First-principles data

- NbTi₄N₅ (#166), uniaxially strained by +1.6% along [0001], zero transverse strain: PBEsol DOS within ~0.2 eV of EF 0.428 states/eV per atom, energy relative to the unstrained structure 3.693 meV atom⁻¹, stress along the uniaxial loading direction (positive for tension) 7.830 GPa
- NbFePb₂O₆ (#123), +1% biaxial strain parallel to (100), zero out-of-plane strain: PBE DOS within ~0.2 eV of EF 0.258 states/eV per atom, spin polarization near EF -51.18 %, maximum site-projected spin moment 3.543 μB, energy relative to the unstrained structure 2.168 meV atom⁻¹, avg. in-plane stress (+ = tension) 3.053 GPa; vs measured: unstrained PbFe0.5Nb0.5O3 (alloy, rhombohedral perovskite, R3): ordered moment 0.8 μB (polycrystal, for Fe, 77 K, neutron diffraction)
- ZrNbN2 (P4/mmm): PBEsol DOS within ~0.2 eV of EF 0.421 states/eV per atom, average Fermi velocity 8.847 10⁵ m/s
- Cd₂Sn₂MgS₅ (#44), -0.8% (010) biaxial strain: PBEsol DOS within ~0.2 eV of EF 0.130 states/eV per atom, energy relative to the unstrained structure 1.523 meV atom⁻¹, avg. in-plane stress (+ = tension) -1.345 GPa